Simulation summary

Within EAM (force field), TaPd [P4/nmm] (+1.6% uniaxial strain along [100]) is found to have a volume of 17.2 Å³ per atom.